Calculated properties

RhPd2In3 (P4/mmm) was studied in r2SCAN, where its mean Bader atomic volume of rhodium equals 18.3 Å3, its mean Bader atomic volume of palladium equals 18.4 Å3 and its mean Bader atomic volume of indium equals 15.9 Å3.
Within r2SCAN, BaCu3Ga (Imma) is found to have a mean Bader atomic volume of barium of 27.1 Å3, a mean Bader atomic volume of copper of 17.8 Å3 and a mean Bader atomic volume of gallium of 20.3 Å3.
SnAu3Ba2Ge4 (P-4m2, No. 115) was studied in r2SCAN, where its mean Bader atomic volume of barium equals 25.7 Å3, its mean Bader atomic volume of gold equals 25.9 Å3, its mean Bader atomic volume of tin equals 24.6 Å3 and its mean Bader atomic volume of germanium equals 20.5 Å3.
Within r2SCAN+rVV10, C10H17NO6 (P2_1, No. 4) is found to have a mean Bader atomic volume of carbon of 6.8 Å3, a mean Bader atomic volume of hydrogen of 5.4 Å3, a mean Bader atomic volume of oxygen of 15.4 Å3 and a mean Bader atomic volume of nitrogen of 13.9 Å3.
Within r2SCAN, AuPd2Sc5 (I4/mcm, No. 140) is found to have a mean Bader atomic volume of scandium of 12.9 Å3, a mean Bader atomic volume of palladium of 28.6 Å3 and a mean Bader atomic volume of gold of 37.7 Å3.
RhNi2Sc6 (Immm, No. 71) was studied in r2SCAN, where its mean Bader atomic volume of scandium equals 13.9 Å3, its mean Bader atomic volume of nickel equals 23.4 Å3 and its mean Bader atomic volume of rhodium equals 35.5 Å3.
Within r2SCAN+rVV10, C11H11N3O2 (P-1) is found to have a mean Bader atomic volume of carbon of 9.9 Å3, a mean Bader atomic volume of hydrogen of 5.8 Å3, a mean Bader atomic volume of oxygen of 15.0 Å3 and a mean Bader atomic volume of nitrogen of 13.5 Å3.
Ga4Cu15Si (P4/mmm, No. 123) was studied in r2SCAN, where its mean Bader atomic volume of copper equals 11.8 Å3, its mean Bader atomic volume of gallium equals 12.8 Å3 and its mean Bader atomic volume of silicon equals 13.3 Å3.